Calculations on Mo3ZrS8 in P-6m2 with rev-vdW-DF2 yield an energy of formation of -1.09 eV/atom.

Calculations on ordered Ti0.25Zr0.5Hf0.25Si in Pmm2 with PBEsol yield an energy of formation of -0.60 eV/atom.

With PBEsol, we obtain for ordered TaWSe2.5Te1.5 in P3m1 (remark: doubtful: it includes the strain energy of another functional's geometry) an energy of formation of -0.48 eV/atom.

Calculations on Lu2ScNi2 in P4/mbm with PBE yield an energy of formation of -0.41 eV/atom.